Computed values

formula & space group & case & theory & remark & result & experiment \\
\hline
HfZrC & Pmn2$_1$ & - & r2SCAN+SOC & - & density of electronic states g(E) within roughly 0.2 eV on either side of the Fermi level 0.583 states/eV per atom & - \\
In$_2$GaAs$_3$ & Cmc2$_1$ & - & DFT-r2SCAN & - & lowest zone-centre optic mode frequency (negative when imaginary) 40.87 cm⁻¹; κ$_l$,avg (300 K) 13.95 W m-1 K-1; average κ$_L$ at 300 K (isotopically pure) 13.99 W m-1 K-1 & - \\
NaICl$_2$ & P6$_3$/mmc & - & DFT-r2SCAN & without LO-TO splitting & highest phonon wavenumber at q = 0 (without LO–TO splitting) 288 cm⁻¹ & - \\
Fe$_3$AlNi$_2$ & P3m1 & - & r2SCAN+rVV10 & - & net magnetic moment μ 1.56 Bohr magnetons per atom & - \\
InGa2AlSb4 & P3m1 & - & PBE0 & - & theoretical min. direct gap 1.200 eV & - \\
Ca$_2$O$_2$Cl$_3$ & C2/m & ε = -3% along [100], all other strain components zero & DFT-HSE06 & - & theoretical energy gap 0.00 eV & - \\
bixbyite In2O3 & Ia-3 & - & DFT-r2SCAN & - & lowest zone-centre optic mode frequency (negative when imaginary) 98.11 cm⁻¹; average high-frequency dielectric constant 4.317; polarization-averaged long-wavelength refractive index 2.078; double refraction (n$_e$ − n$_o$) 0.000 & electronic permittivity = 4.08 (single crystal), refractive index = 1.95 (at 1250 nm) \\
RhAl$_6$Ge$_2$ & P$\bar{6}$2m & - & DFT-PBEsol & - & formation enthalpy -0.29 eV per atom & - \\
Mn3ZnO4 & P-43m & - & DFT-PBEsol & not the ground state & density of electronic states g(E) within roughly 0.4 eV on either side of the Fermi level 0.211 states/eV per atom; DOS spin polarization near E$_F$ 83.43 %; polycrystalline shear modulus in the Voigt-Reuss-Hill approximation 20.36 GPa; E$_{VRH}$ 58.11 GPa; frequency of the highest optical mode at Γ in the computed cell 483.0 cm⁻¹; maximum atom-resolved spin moment 4.082 μB & - \\
GdNi4In & F-43m & - & SCAN+rVV10 & - & density of electronic states g(E) within roughly 0.2 eV on either side of the Fermi level 0.655 states/eV per atom; DOS spin polarization near E$_F$ 16.25 %; maximum atom-resolved spin moment 6.937 μB & - \\
PtAg8 & I4/mmm & - & DFT-PBEsol & - & volume per atom 16.4 Å³/atom & - \\
BaMgPdCd & R3m & - & HSEsol & - & volume per atom 27.8 Å³/atom & - \\
ordered Sn$_{0.2}$Ge$_{0.8}$ & R3m & - & SOGGA & - & density of electronic states g(E) within roughly 0.2 eV on either side of the Fermi level 0.053 states/eV per atom & - \\
bismuth orthoniobate (BiNbO$_4$) & C2/c & +1% (001) biaxial strain & DFT-HSE06 & - & lowest zone-centre optic mode frequency (negative when imaginary) 53.08 cm⁻¹ & - \\
cubic magnesium dioxide & - & -1.5% (001) biaxial strain & DFT-PBEsol & - & volume per atom 9.2 Å³/atom & - \\
YScInN3 & P3m1 & - & SG4 & - & incompressibility 186 GPa & - \\
Hg$_2$MgZn$_3$S$_6$ & Cm & +2.25% [001]/[010] shear strain & DFT-r2SCAN & - & theoretical energy gap 1.23 eV & - \\
ordered AgGaSe$_{0.5}$S$_{0.5}$Te & P1 & - & DFT-PBEsol & - & formation enthalpy -0.33 eV per atom & - \\
IrSnTe$_4$ & C2/m & under uniaxial strain of +3% in the [001] direction & PET-OMAD-S (machine-learned potential) & - & strain energy 4.201 meV per atom; tension-positive uniaxial stress 1.782 GPa & - \\
WInO$_4$ & C2/m & - & DFT (LDA) & doubtful: it includes the strain energy of another functional's geometry & formation enthalpy -2.21 eV per atom & - \\
CuCNTe & R3m & - & DFT-PBEsol & - & electron effective mass 0.67 m_e & - \\
Pd$_3$CuAu$_2$In$_6$ & R$\bar{3}$ & - & DFT-PBEsol & - & volume per atom 20.3 Å³/atom & - \\
BInNiRh$_2$ & P4/mmm & - & MACE-MPA-0 (machine-learned potential) & - & elastic stiffness constant C$_{44}$ 50.34 GPa; Poisson's ratio from the Hill-averaged bulk and shear moduli 0.324; aggregate compressional wave velocity V$_P$ 5.249 km s⁻¹; transverse wave speed c$_T$ in a polycrystalline solid 2.677 km s⁻¹; Debye temperature from elastic constants 375.7 K & - \\
Pt$_3$Se$_4$Te$_2$ & C2/m & - & r2SCAN+D3(BJ) & - & volume per atom 22.2 Å³/atom & - \\